{"formula": "(010) Ca2Cu2Al3 surface", "sg": "C2/m", "case": "Ca2Cu2Al3 termination above Ca2Cu2Al3", "xc": "r²SCAN", "electron work function [eV]": 3.64}
{"formula": "o-HfO2", "sg": "Pca21", "case": "Y_{Hf}-La_{Hf}", "xc": "HSE", "remark": "the host may rearrange around La_Hf–Y_Hf(+2); the host may rearrange around La_Hf–Y_Hf(+1)", "charge-state transition level (2+/+) referenced to the VBM [eV]": 0.42, "charge-state transition level (2+/+) under the CBM [eV]": 5.67}
{"formula": "α-FeP4", "sg": "P21/c", "case": "(001) surface, ending in half a plane of P over P, 2 P and Fe, from the bulk band edges", "xc": "HSE", "CBM depth below vacuum [eV]": 3.85}
{"formula": "(150) TlFe2S2 surface", "sg": "Cmcm", "case": "S termination above TlFe2, from the bulk band edges", "xc": "HSE", "VBM depth below vacuum [eV]": 4.80}
{"formula": "CoxCr1−xSi (x = 0.25)", "sg": "P213", "case": "random mixed crystal", "xc": "r²SCAN", "mixing energy per atom (ΔE_mix) [meV/atom]": 37.3, "regular-solution interaction parameter [eV per shared site]": 0.398, "net spin magnetic moment per atom [μB per atom]": 0.09, "crystal density [g/cm³]": 5.74, "excess volume relative to Vegard's law [%]": -0.2}
{"formula": "Ba2Mn2OSe2F2", "sg": "I4/mmm", "case": "fluorine diffusing interstitially, ion charge: -1, path: the easiest that leads in all three directions", "xc": "r2SCAN on a learned potential's paths", "3D migration barrier [eV]": 1.93}
{"formula": "Zr2Au2In", "sg": "P4/mbm", "case": "(110) surface, ending in half a plane of Zr over 2 In", "xc": "r²SCAN", "electron work function [eV]": 3.95}
{"formula": "Al3BC3", "sg": "P63cm", "case": "V_{Al} center, site 6c at 0.35 0 0.89, in the growth that favours it most", "xc": "r2SCAN with HSE06 band edges", "remark": "further charges may be stable", "E_form at the VBM (q = +3) [eV]": 3.75, "E_form at the VBM (q = +2) [eV]": 4.54, "E_form at the VBM (q = +1) [eV]": 6.00, "E_form at the VBM (q = -1) [eV]": 6.46, "E_form at the VBM (q = -2) [eV]": 7.60, "E_form at the VBM (q = -3) [eV]": 9.19}
{"formula": "beta-ZrSi", "case": "pair of Si_Zr and Zr_Si antisite defects, charge: 0", "xc": "r²SCAN", "energy required to interchange two atoms on nearby lattice sites [eV]": 5.67}
{"formula": "(0001) C40 CrSi2 surface", "sg": "P6222", "case": "CrSi2 termination above CrSi2", "xc": "r²SCAN", "specific surface energy [J/m²]": 1.99}
{"formula": "ordered Ga0.5Al0.5P", "sg": "P-4m2", "case": "V_{P} center, in the growth that favours it most", "xc": "r2SCAN with HSE06 band edges", "remark": "further charges may be stable", "E_form at the VBM (q = -3) [eV]": 9.51}
{"formula": "(01-12) V3Cr3Ga2 surface", "sg": "R32", "case": "VCr termination above 2 Ga", "xc": "r²SCAN", "electron work function [eV]": 3.72}